DFT results

| Crystal | Space group | Theory | Result |
|---|---|---|---|
| AuNiHf | I4mm, No. 107 | DFT (r2SCAN) | field gradient Vzz (Au) -18.9 ×10²¹ V/m²; field gradient's asymmetry (Au) 0.00; quadrupole coupling size (Au) 250 MHz; highest NQR line (Au) 125 MHz |
| Ir3FeBa2O12 | R-3m, No. 166 | DFT (r2SCAN) | field gradient Vzz (Ir) -22.4 ×10²¹ V/m²; field gradient's asymmetry (Ir) 0.71; quadrupole coupling size (Ir) 442 MHz; highest NQR line (Ir) 239 MHz |
| AuIr2Y6Te3 | C2/m, No. 12 | r2SCAN+rVV10 | field gradient Vzz (Ir) 7.38 ×10²¹ V/m²; field gradient's asymmetry (Ir) 0.11; quadrupole coupling size (Ir) 146 MHz; highest NQR line (Ir) 72.9 MHz; field gradient Vzz (Au) 22.3 ×10²¹ V/m²; field gradient's asymmetry (Au) 0.08 |
| Pb3Au | I-42m, No. 121 | DFT (r2SCAN) | field gradient Vzz (Au) 7.24 ×10²¹ V/m²; field gradient's asymmetry (Au) 0.93; quadrupole coupling size (Au) 95.7 MHz; highest NQR line (Au) 54.3 MHz |
| MgPtGe | Pnma | DFT (r2SCAN) | field gradient Vzz (Pt) 19.7 ×10²¹ V/m²; field gradient's asymmetry (Pt) 0.35 |
| Pt2Pd3Ca | P6/mmm, No. 191 | DFT (r2SCAN) | field gradient Vzz (Pd) -0.58 ×10²¹ V/m²; field gradient's asymmetry (Pd) 0.52 |
| Ir3Sr5O12 | P-62m, No. 189 | DFT (r2SCAN) | field gradient Vzz (Ir) 7.21 ×10²¹ V/m²; field gradient's asymmetry (Ir) 0.53; quadrupole coupling size (Ir) 142 MHz; highest NQR line (Ir) 74.4 MHz |
| AuSe2O5 | C2/c, No. 15 | r2SCAN+rVV10 | field gradient Vzz (Au) 20.1 ×10²¹ V/m²; field gradient's asymmetry (Au) 0.12; quadrupole coupling size (Au) 265 MHz; highest NQR line (Au) 133 MHz |
| HgCl2 | Pnma, No. 62 | r2SCAN+rVV10 | field gradient Vzz (Hg) -58.2 ×10²¹ V/m²; field gradient's asymmetry (Hg) 0.01; quadrupole coupling size (Hg) 545 MHz; highest NQR line (Hg) 272 MHz |
| TaMnIr2 | I4/mmm | DFT (r2SCAN) | field gradient Vzz (Ta) -1.76 ×10²¹ V/m²; quadrupole coupling size (Ta) 135 MHz; highest NQR line (Ta) 28.9 MHz; field gradient Vzz (Mn) 0.00 ×10²¹ V/m²; field gradient Vzz (Ir) 7.33 ×10²¹ V/m² |
| Pt8LaCaB2 | P6/mmm, No. 191 | DFT (r2SCAN) | field gradient Vzz (B) -0.33 ×10²¹ V/m²; quadrupole coupling size (B) 0.327 MHz; highest NQR line (B) 0.164 MHz |
| Co2RhIr2 | P-3m1 | DFT (r2SCAN) | field gradient Vzz (Rh) 0.22 ×10²¹ V/m² |